ATO-type AlPO4 at 360 K and 8 bar was studied in PBE-D3(BJ), where its energy relative to quartz equals 8.06 kJ/mol per T.
SiO₂ with ATO topology at 322 K and 1.6 bar was studied in PBE-D3(BJ), where its energy relative to quartz equals 8.5 kJ/mol per T.
Within PBE-D3(BJ), GeO₂ in the laumontite (LAU) framework at 1 bar and 194 K is found to have an energy relative to quartz of 13.6 kJ/mol per T.